First-principles data

F_Te point defect in suspended monolayer 2H-MoTe2 | r²SCAN+rVV10+SOC (remark: such values missed their lab check) | (1+/0) charge transition level above the VBM 0.43 eV | donor ionization energy (1+/0) 0.61 eV | (+1/0) transition level referenced to vacuum -4.52 eV | acceptor ionization energy (0/1−) 1.19 eV | (0/1−) charge transition level below the CBM -0.15 eV | (0/-1) transition level referenced to vacuum -3.75 eV
gaseous CoCp(PH3), name: (cyclopentadienyl)(phosphine)cobalt | ωB97M-V//ωB97X-D3(BJ) (remark: not checked against measurements) | vertical ionization energy 6.51 eV | adiabatic IE 6.31 eV | electron affinity E(optimized neutral) − E(optimized anion) 0.01 eV | anion vertical detachment energy 0.35 eV
tetragonal ZrO2 (P42/nmc) whose cation sites are 6.25% Gd and 3.12% Si and whose O sites are 1.56% vacant for charge compensation, fully relaxed, single Zr29Gd2SiO63 SQS | r²SCAN+rVV10 (remark: not checked against measurements) | average ion-clamped dielectric constant ε_∞ 4.99
fluorinated wurtzite ZnO(10-10), with 11.9 F per nm², reaction Zn(PEt3)* + PEt3(g) → Zn(PEt3)2* at a top Zn atom (originally bonded to 4 F and 1 O), 1.34 nm² cell | rev-vdW-DF2//r²SCAN+rVV10 (remark: not checked against measurements; a state may be metastable; crowded by its periodic images; the surface is metastable, as it has a lower form) | ligand-uptake reaction energy -1.43 eV
InGaZnO4 (R3m) with Ge on 6.25% of the Zn sites (7.7×10²⁰ cm⁻³), crystal with Ga and Zn in separate layers, periodic array of neutral dopants, at the undoped r2SCAN lattice, no spin-orbit coupling | LAK on r²SCAN geometries (remark: not checked against measurements) | impurity scattering potential for electrons (rms matrix element times cell volume) at q = 0.60 Å⁻¹ and 1.09 eV from the conduction band edge 66 eV Å³
V_O near the a-SiO2/a-InGaZnO4 interface, d = 6.4 Å from interface 1 into a-InGaZnO4, first shell 1 Ga / 1 In / 1 Zn | HISS (remark: one site in one model; the glass itself may hold the carrier; a nearby site is lower; a lower state of another sort isn't counted; a lower structure may be missing; the same calculation in HSE06 missed its lab check) | +2/0 trap level above the valence band edge of amorphous InGaZnO4 3.24 eV
monoclinic HfO2 [P2_1/c], Ag_Hf, M_tot = 0 μ_B at q = +1, M_tot = 1 μ_B at q = 0 | HSE06 hybrid DFT (remark: one charge is never the lowest (negative U); such energies were too low in their lab check) | vertical photoluminescence energy for electron capture at charge +1 2.68 eV
periclase (MgO), nearest-neighbor V_Mg–H_i pair, charge 0, spin 1/2, about C4v symmetry, nucleus: Mg with 6 O at 2.01 to 2.23 Å, 2.23 Å from the atom with the most spin | DD-PBE0 on HSE06 geometries (remark: HSE06, which gave the structure, may spread the hole too far; the isotropic part lacks core polarization) | isotropic HFCC of magnesium-25 5.13 MHz | axial component b of the ²⁵Mg hyperfine tensor (A_∥ = A_iso + 2b) -0.93 MHz
bare Pt(111), reaction Mo(MeCp)(CO)2(NO) → Mo(MeCp)(CO)2* + NO* (Mo(MeCp)(CO)2(NO) = dicarbonyl(methylcyclopentadienyl)(nitrosyl)molybdenum), 1.07 nm² cell | r²SCAN+rVV10 (remark: this method missed its lab check on barriers; its electronic state is in doubt) | activation barrier from the adsorbed state 0.07 eV | ΔE‡ relative to the separated reactants -3.22 eV
gaseous CuCp(OH2), name: aqua(cyclopentadienyl)copper | binary-encounter-Bethe (BEB) theory on Hartree-Fock orbitals with an ωB97M-V threshold (remark: not checked against measurements; Hartree-Fock's electronic state may differ from DFT's) | Maxwell-averaged electron ionisation rate coefficient ⟨σv⟩ at T_e = 2 eV 1.5e-15 m³/s | Maxwell-averaged electron ionisation rate coefficient ⟨σv⟩ at T_e = 3 eV 6.9e-15 m³/s | Maxwell-averaged electron ionisation rate coefficient ⟨σv⟩ at T_e = 5 eV 3e-14 m³/s | Maxwell-averaged electron ionisation rate coefficient ⟨σv⟩ at T_e = 10 eV 1.2e-13 m³/s
hexagonal La2O3, Sb_La, defect charge of 0 | r2SCAN meta-GGA (remark: such values missed their lab check) | initial-state ΔE_B(O 1s) w.r.t. perfect crystal (avg. of 3 atoms at r = 2.1 Å from defect center, lower-valued of 2 site types at this r) 0.39 eV | O 1s BE(defective) − BE(pristine), initial state only, single atom, higher-valued of 2 kinds of site at 2.1 Å from the defect centre 0.49 eV | initial-state O 1s BE shift vs. pristine bulk (one atom, 3.1 Å from defect center) -0.22 eV | mean initial-state O 1s binding energy shift of 2 atoms at 3.2 Å from the defect centre, relative to the pristine crystal -0.21 eV | initial-state O 1s BE shift vs. pristine bulk (one atom, 3.9 Å from defect center) -0.01 eV
isolated neutral Be–Be diatomic system, unrestricted formalism, lowest electronic state obtained | scalar-relativistic r²SCAN (remark: spin-contaminated, so the true ground state's may differ) | excess of α over β electrons at an interatomic distance of 2 Å 0.00 | excess of α over β electrons at an interatomic distance of 2.2 Å 0.00